First-principles data

With PBE0-D3(BJ)/SMD//B3LYP-D4 with 12 explicit outer waters, we obtain for Ni(H2PO4)2(H2O)4(aq) + H2PO4⁻ = Ni(H2PO4)3(H2O)3⁻ + H2O (ligand, in any protonation state: phosphate) (remark: the same calculation in ωB97M-V/SMD missed its lab check; the method's mean absolute error on like measurements is 3.3 log units) a log10 of the binding constant at 25 °C of 2.0.